{"compound": "Mg₃Mn₂O₇", "space_group": "Cmc2₁", "method": "r2SCAN+U", "bulk modulus B [GPa]": 188}
{"compound": "ZrTaC₂", "space_group": "R-3m", "method": "r2SCAN", "bulk modulus B [GPa]": 284}
{"compound": "Li₂SnS₃", "space_group": "Cc", "method": "r2SCAN", "bulk modulus B [GPa]": 33}
{"compound": "Ho₄GeSi₃", "space_group": "Pmm2", "method": "r2SCAN", "bulk modulus B [GPa]": 96}